## Si(100)-(2×1):H with one H per dimer atom, etch step (*Si)2(*SiH)SiH + CF3(g) → (*Si)2(*SiH)Si• + CHF3(g) (CF3• taking H), 1.18 nm² cell
r2SCAN+rVV10 results
remark: its k-points omit Γ, so the gap may be too wide
lowest unoccupied eigenvalue of the reacted slab, referenced to the vacuum level, with no gas-phase products present: -3.98 eV

## polar orthorhombic (Pca21) Hf0.5Zr0.5O2 with Y on 3.12% of the cation sites and H on 1.56% of the anion sites, stress-free, one quasi-random Zr16Hf15YO63H cell, uniform polarization reversal with oxygen crossing the cation planes, through Pbcm
HSE06 on r2SCAN+rVV10 geometries results
remark: not checked against measurements
ferroelectric switching barrier: 176.8 meV per formula unit

## amorphous InGaZnO4 (cooled at 3 K/ps), O atom (bonded to 1 In, 1 Ga and 1 Zn; 3.51 Å from the defect) at an O vacancy (charge 0; the missing O was bonded to 1 In, 1 Ga and 1 Zn; nearest metals Zn at 1.5 Å, In at 1.6 Å, Ga at 2.6 Å, Ga at 3.3 Å and In at 3.7 Å)
LAK on r2SCAN geometries results
remark: such values missed their lab check; a learned potential made the glass; the sign means little, as η is near 1
¹⁷O C_Q: 3.47 MHz

## monoclinic Al₇BN₈ in Cm, Ta_Al, an ordered alloy, on the 4b site with 4 N neighbours at a mean 1.90 Å, with the pure elements as reservoirs
hybrid DFT (HSE06) results
remark: a hybrid suits this metal reservoir poorly; not checked against measurements
charge-state -2 formation energy (E_F at the VB maximum): 12.42 eV

## amorphous indium gallium zinc oxide with an atomic ratio of In:Ga:Zn = 3:2:1, O atom (neighbours Ga at 1.81 Å (which has 4 O), Zn at 2.06 Å (5 O), In at 2.23 Å (6 O), In at 2.31 Å (6 O); 2.72 Å from the defect) at an O vacancy (charge +2; the missing O was bonded to 1 In, 2 Ga and 1 Zn; nearest metals Zn at 2.4 Å, Ga at 2.5 Å, In at 2.8 Å, Ga at 2.9 Å and Ga at 3.5 Å), 1 eV broadening, energy scale calibrated to ZnO's measured peak
r2SCAN with half a core hole results
remark: such values missed their lab check; a learned potential made the glass
O K-edge absorption onset at a cross section of 0.25 Mb: 532.13 eV
centre of gravity of the oxygen K-edge X-ray absorption spectrum over 528–548 eV: 538.69 eV
energy of the 1st of 3 peaks in the oxygen K-edge X-ray absorption spectrum: 534.6 eV
energy position of oxygen K-edge XANES peak 2 of 3: 537.3 eV
energy of the 3rd of 3 peaks in the O K-edge XAS spectrum: 542.2 eV

## abstraction Ga(C₂H₅)₃(g) + CF₃(g) → Ga(CH₃CH)(C₂H₅)₂(g) + CHF₃(g)
transition-state theory with Eckart tunneling on PW6B95-D3(BJ)//ωB97X-D3(BJ) results
log10 of the high-pressure-limit rate constant (cm³ molecule⁻¹ s⁻¹) at 100 °C: -15.8
log10 of the high-pressure-limit rate constant (cm³ molecule⁻¹ s⁻¹) at 200 °C: -15.5
log10 of the high-pressure-limit rate constant (cm³ molecule⁻¹ s⁻¹) at 300 °C: -15.2
log10 of the high-pressure-limit rate constant (cm³ molecule⁻¹ s⁻¹) at 400 °C: -15.0

## the reaction H2* → 2 H* on Si-terminated PtSi(011) (axes b < a < c) precovered with 12.7 Pt per nm², 1.58 nm² cell
harmonic transition-state theory on r2SCAN+rVV10//rev-vdW-DF2 results
remark: the same calculation in rev-vdW-DF2 missed its lab check on clean surfaces' barriers; the layer has a lower arrangement that the search missed; the surface itself rearranges; counts from the reactant's rearranged layer; the layer is metastable
log10 of the reactive sticking coefficient at 300 °C: 0.0

## amorphous In-Ga-Zn oxide (In:Ga:Zn = 2:3:1), O atom (bonded to 1 In and 2 Ga; to 2 In and 2 Ga without the defect; 3.28 Å from the defect) at an O vacancy (charge 0; the missing O was bonded to 1 In, 1 Ga and 2 Zn; nearest metals Ga at 1.3 Å, Zn at 1.8 Å, Zn at 1.9 Å, In at 2.4 Å and In at 3.3 Å)
DFT (r2SCAN) results
remark: such values missed their lab check; a learned potential made the glass; the sign means little, as η is near 1
¹⁷O C_Q: 3.52 MHz
asymmetry parameter η of the electric field gradient tensor: 0.95